Computed values

| Compound | Space group | System | Functional | Remark | Result |
|---|---|---|---|---|---|
| hexagonal NiSrSe₃ | P6₃mc | - | AM05 | doubtful | electronic density of states near the Fermi level (within about 0.2 eV) 0.782 states/eV per atom |
| CaRuO4 | I41/amd | -2% biaxial strain in the (001) plane | PBEsol | doubtful | CBM effective mass 3.05 m0 |
| monoclinic Pd₂BaTe₄ | P2₁/m | - | PBEsol | - | volume per atom 30 A^3/atom |
| monoclinic MnBa₂B₂O₆ | C2/m | spins alternating (001) planes | HSE06 | - | net spin moment 0.0 μB per atom |
| Bi2MoO6 | Aea2 | - | r²SCAN | - | orientationally averaged effective hole mass (harmonic average) 2.592 m0 |
| Au4AgSb | Cmmm | - | LDA (VWN) | - | calculated E_gap 0.0 eV |
| ThZrTiO6 | Cm | +1.6% uniaxial strain along [100] | HSE06 | - | maximum distance from Th to its first-shell neighbors 2.372 angstrom; avg. transverse strain ε_T -0.555 % |
| orthorhombic RuTiSi | Pnma | +1% uniaxial strain along [010] | HSE06 | doubtful: the average over energy may be far from the value at the Fermi level itself, and can even change the other way | electronic density of states near the Fermi level (within about 0.4 eV) 0.201 states/eV per atom |
| tetragonal LuLiO₂ | I4₁/amd | +1.5% biaxial strain in the (110) plane | r²SCANh | - | calculated smallest direct gap 5.377 eV |
| orthorhombic SnIn₃Au₃Co | Pmm2 | spins ferromagnetic | r²SCAN | - | electronic density of states near the Fermi level (within about 0.4 eV) 0.361 states/eV per atom; spin polarisation near the Fermi level -15.50 %; maximum local spin moment 1.553 Bohr magnetons |
| orthorhombic PtRhMo₂ | Cmmm | - | rev-vdW-DF2 | - | formation enthalpy -0.2 eV/atom |
| monoclinic Sr₄SbAsBr₂ | P2₁/m | - | PET-OMat-S (machine-learned potential) | without LO-TO splitting | highest optical phonon frequency at Γ 168 1/cm |
| monoclinic B₄N₂PSb | Cm | - | r²SCAN+rVV10 | - | electronic density of states near the Fermi level (within about 0.2 eV) 0.132 states/eV per atom |
| rhombohedral AlHf₂N | R3m | - | RPA@r²SCAN | - | formation enthalpy -1.1 eV/atom |
| trigonal AlAsSiS | P3m1 | -0.5% biaxial strain in the (0001) plane | rev-vdW-DF2 | - | calculated smallest direct gap 1.850 eV |
| tetragonal AlScAgLiS₄ | I4̄ | - | HSE06 | - | calculated E_gap 3.5 eV |